Computed values

* hexagonal AgTeTl (No. 187): r2SCAN+SOC (remark: doubtful: it includes the strain energy of another functional's geometry) energy relative to the Pnma structure 26.80 meV/atom
* LaYO3 (Imma): r2SCAN energy relative to the Pnma structure 36.86 meV/atom